With PBEsol+DMFT, we obtain for a neutral Pd vacancy (V_Pd) (12-fold site) in Cr1 P1 Pd5 (#123) (28-atom cell) a largest lasting magnetic moment of any d shell in the paramagnetic regime of 4.322 μB and a maximum equal-time d-shell moment of 4.413 μB. With PBEsol+DMFT, we obtain for Fe2 In3 Sr1 (#63) (remark: not the ground state) a largest lasting magnetic moment of any d shell in the paramagnetic regime of 2.267 μB and a maximum equal-time d-shell moment of 2.566 μB. Calculations on Ge1 Pt1 Rh1 (#216) with PBEsol+DMFT yield a largest lasting magnetic moment of any d shell in the paramagnetic regime of 0.033 μB, a maximum equal-time d-shell moment of 1.175 μB and an effective mass enhancement of 1.077. Calculations on Ir5 Rh4 (001) (#139) (3.8 Å film) with PBEsol+DMFT yield a largest lasting magnetic moment of any d shell in the paramagnetic regime of 0.201 μB, a maximum equal-time d-shell moment of 1.314 μB and an effective mass enhancement of 1.136. With PBEsol+DMFT, we obtain for Au3 Cu1 Ti2 (#99) a largest lasting magnetic moment of any d shell in the paramagnetic regime of 0.414 μB, a maximum equal-time d-shell moment of 1.691 μB and an effective mass enhancement of 1.436. Calculations on vanadium at a substitutional site (site 2 of 2) in 4H-germanium (1 in 32) with PBEsol+DMFT yield a largest lasting magnetic moment of any d shell in the paramagnetic regime of 3.041 μB and a maximum equal-time d-shell moment of 3.344 μB. Calculations on CaCo4Cu3O12 (Im-3) with PBEsol+DMFT yield a largest lasting magnetic moment of any d shell in the paramagnetic regime of 0.580 μB and a maximum equal-time d-shell moment of 1.467 μB. With PBEsol+DMFT, we obtain for a Ge-for-Al substitution (Ge_Al) (site 2 of 2) in D022 niobium trialuminide (#139) (1 in 27) a largest lasting magnetic moment of any d shell in the paramagnetic regime of 0.064 μB and a maximum equal-time d-shell moment of 1.700 μB. Calculations on BaRh2F12 (P-1) with PBEsol+DMFT yield a largest lasting magnetic moment of any d shell in the paramagnetic regime of 1.669 μB and a maximum equal-time d-shell moment of 2.032 μB. Calculations on a sheet of O3 Pd1 Te1 (#11) (1 layer) with PBEsol+DMFT yield a largest lasting magnetic moment of any d shell in the paramagnetic regime of 0.016 μB and a maximum equal-time d-shell moment of 0.797 μB. Calculations on a neutral S vacancy (V_S) (next to 1 Ag and 3 Ni) in Ag1 Ni6 S8 (#148) (30-atom cell) with PBEsol+DMFT yield a largest lasting magnetic moment of any d shell in the paramagnetic regime of 0.191 μB and a maximum equal-time d-shell moment of 1.091 μB. Calculations on Ni5 Rh4 (100) (#139) (7.7 Å film) with PBEsol+DMFT yield a largest lasting magnetic moment of any d shell in the paramagnetic regime of 0.655 μB, a maximum equal-time d-shell moment of 1.287 μB and an effective mass enhancement of 1.941. Calculations on Fe3 Ir1 (100) (#59) (8.0 Å film) with PBEsol+DMFT yield a largest lasting magnetic moment of any d shell in the paramagnetic regime of 1.692 μB, a maximum equal-time d-shell moment of 2.383 μB and an effective mass enhancement of 2.737. With PBEsol+DMFT, we obtain for cubic perovskite cesium manganese chloride a largest lasting magnetic moment of any d shell in the paramagnetic regime of 4.844 μB and a maximum equal-time d-shell moment of 4.860 μB. With PBEsol+DMFT, we obtain for the (11-20) surface of LaNiO3 (R-3c) (8.1 Å film) (remark: doubtful: the cells may differ in a second way, such as a distortion that only some of them made, so their differences needn't come from the stated change) a largest lasting magnetic moment of any d shell in the paramagnetic regime of 0.881 μB. With PBEsol+DMFT, we obtain for a Pt-for-Fe substitution (Pt_Fe) in L21 FeCo2Ga (1 in 8) a largest lasting magnetic moment of any d shell in the paramagnetic regime of 2.619 μB and a maximum equal-time d-shell moment of 2.818 μB.